Simulation summary

Task: estimate the PBEsol + Kubo-Greenwood result for cobalt atoms randomly occupying aluminum lattice sites in cubic Al (space group Fm-3m) (2.9 per 100 host sites, ferromagnetic initial configuration, static lattice, directionally averaged, two-current model) (remark: spin mixing could raise it).
Answer: residual resistivity 9.3 μΩ cm and residual resistivity per defect concentration 3.2 μΩ cm per % of sites